DFT results

In substituting for one Si atom at a depth of 4.6 Å in Si-terminated NiSi2(111)
functional: r2SCAN+rVV10 on rescaled rev-vdW-DF2 geometries
remark: the same calculation in rev-vdW-DF2 missed its lab check on pure metals
substitutional incorporation energy (In source: gaseous InH3 minus 3/2 H2, Si sink: crystalline Si): -1.15 eV